Calculated properties

r2SCAN run on Pt2Si (P-62m), +2.25% shear strain between [0001] and [1-100] finished: density of electronic states g(E) within roughly 0.2 eV on either side of the Fermi level = 0.199 states/eV per atom, strain energy per atom = 2.197 meV/atom, shearing stress = 2.136 GPa
GFN1-xTB (tight binding) run on trigonal NbS3SeW (P3m1) (remark: doubtful: it relaxed to a cell whose proportions differ from the given one's by over 8%) finished: frequency of the lowest Γ-point optical mode (negative values denote imaginary frequencies) = -27.93 1/cm
r²SCAN+rVV10 run on SnZnSSe (P3m1), +3% biaxial strain in the (0001) plane, other dimensions held finished: average distance from each atom to its closest neighbor = 2.520 angstrom, shortest Se–neighbor distance in the first coordination shell = 2.731 angstrom, longest Se–neighbour distance in the first coordination sphere = 2.733 angstrom
r2SCAN run on tetragonal Ga5IrU (P4/mmm), +1.5% [100] uniaxial strain, lateral dimensions fixed (remark: without LO-TO splitting) finished: top zone-centre optical mode = 244 1/cm